Q: What does r2SCAN ΔSCF on r2SCAN+rVV10 geometries give for a Hf atom (bonded to 4 N and C, and to 2 O of the surface) of intact adsorbed Hf(NEtMe)4 on surface-hydroxylated m-HfO2(-111) (2.3 OH_t and 2.3 OH_br per nm²) (θ = 0.76 nm⁻²) (remark: not checked against measurements; less sure for a transition metal in a compound)?
A: The Hf 4f7/2 binding energy shift relative to Hf bonded to 4 N in gas-phase Hf(NEtMe)4 is 0.78 eV, the initial-state part of the Hf 4f7/2 shift (relative to Hf bonded to 4 N in gaseous Hf(NEtMe)4) is 1.81 eV and the final-state (screening) part of the Hf 4f7/2 shift (relative to Hf bonded to 4 N in gaseous Hf(NEtMe)4) is -1.03 eV.